Calculated properties

compound & space group & system & theory & remark & result \\
\hline
Ru & P6₃/mmc & Re randomly substituted for Ru, 6.2 per 100 lattice sites & LDA on PBEsol geometries & - & density of states at the Fermi level 0.81 states/(eV atom) \\
rhombohedral LaAlO₃ & - & Hᵢ-Sr_{La}, charge 0, C1 symmetry & PBEsol at r²SCAN's lattice & - & bond length H-O (at the defect) 1.009 Å; distance H···O (to the nearest acceptor that the defect's H faces) 1.674 Å \\
baddeleyite (ZrO₂) & - & H_{O}, threefold O site, charge -1 & r2SCAN meta-GGA & - & distance from H to Zr (the nearest Zr) 2.08 Å; distance from H to Zr (the 2nd nearest Zr) 2.10 Å; distance from H to Zr (the 3rd nearest Zr) 2.17 Å; distance from H to O (the nearest O) 2.48 Å; distance from H to O (the 2nd nearest O) 2.56 Å \\
near-interface C dangling bond (3 × Si back bonds) with CH₃ added, SiO₂ on polar 4H-SiC faces & - & 0.9 Å into the 4H-SiC from interface 2, the C face, (000-1), of 4H-SiC against SiO2 & HSE06 hybrid DFT & one site in one model; its depth differs with its charge & net spin moment (charge state 0) 0.00 μB \\
3C-SiC & F-43m & Al on Si's site next to Al on Si's site, in its lowest form at each charge & HSE06 hybrid DFT & not checked against measurements & transition level above valence band (0/-1) 0.15 eV; pressure coefficient of the transition level's height above the valence band (0/-1) 1 meV/GPa; pressure coefficient of the transition level's depth below the conduction band (0/-1) -4 meV/GPa \\
metal–ferroelectric–metal stack (P4mm PbZr₀.₅Ti₀.₅O₃ (001) film, TiC (001) electrodes, short-circuited) & - & 17 cation planes thick, ending in PbO, ordered alloy, rock-salt TiC strained to fit the film, abrupt single-domain model & r²SCAN+rVV10 & not checked against measurements & lower principal strain of the electrode to fit the film (positive if tensile) -7.7 %; higher principal strain of the electrode to fit the film (positive if tensile) -7.7 % \\
amorphous In-Ga-O with In:Ga = 1:1 & - & O atom (bonded to 1 In and 2 Ga; 2.70 Å from the defect) at interstitial H (charge -1; as H on metal; nearest metals Ga at 1.8 Å, In at 1.9 Å, In at 3.0 Å, In at 3.6 Å and In at 3.7 Å) & r2SCAN meta-GGA & such values missed their lab check; a learned potential made the glass; usually not the lowest form at this charge; includes a lasting rearrangement of the glass & quadrupole coupling C_Q of ¹⁷O -5.95 MHz; field-gradient asymmetry η 0.87 \\
β-Si₃N₄(0001) with NH₂ and NH coverages of 6.0 and 6.0 nm⁻² & - & band of the bend of NH bonded to two Si (the 3rd highest in wavenumber of 3 such; one mode per cell) at the reacting site after the step N-H* + HfBr4 → N-HfBr3* + HBr, 1.5 nm² cell & rev-vdW-DF2 & such values missed their lab check in r2SCAN+rVV10; the product may have lower forms & harmonic wavenumber 795 cm-1 \\
AlN(0001), with OH on three in four of the top Al atoms and H2O on the rest, after adsorbing 1.0 HCl per nm² & - & 1.00 nm² cell & r²SCAN+rVV10 & a rebuilt layer, which a real surface needn't reach; from a provisional projection; the polar slab has an unscreened field; the starting surface has a lower form & mean H-N ICOHP (added H bonded to 1 N) -9.53 eV; mean H-N bond order ICOBI (added H bonded to 1 N) 0.86 \\
amorphous In-Ga-O with In:Ga = 1:5 & - & Ga atom (bonded to 4 O at 1.80 to 1.94 Å) (the lower in coupling of 2 such), defect-free, quenched sample 5 & HSE06 on r²SCAN geometries & such values missed their lab check; a learned potential made the glass & quadrupole coupling C_Q of ⁷¹Ga 19.0 MHz \\
a shorted capacitor of polar (Pca21) Hf0.5Zr0.5O2 (001) between RuAl(110) electrodes & - & 8 cation planes thick, ordered alloy, CsCl-type RuAl strained to fit the film, abrupt single-domain model, polarization counted from cubic fluorite, with 1 O added for each outermost cation at its top interface, polarized away from the top interface, at the interface that the polarization points toward & r²SCAN+rVV10 & not checked against measurements; an electrode reconstructed; the film reconstructed here & distance from the film's outermost cations to the electrode's first plane 2.43 Å; buckling of the electrode's first plane 0.51 Å; Bader charge of the nearer half of the electrode -0.16 e/nm²; mean Bader charge of the film's outermost O -1.37 e; greatest height of the film's O beyond its outermost cations 0.94 Å \\
6-coordinate surface site on α-AlF₃(011̄2) & - & reaction Al* + 3 F* + 2 CH4(g) → Al vacancy + AlF(CH3)2(g) + 2 HF(g) at a top Al atom (originally bonded to 6 F), 1.92 nm² cell & HSE06-D3(BJ)//r²SCAN+rVV10 & r2SCAN+rVV10 missed its lab check on which materials etch & overall reaction energy per atom removed 8.84 eV \\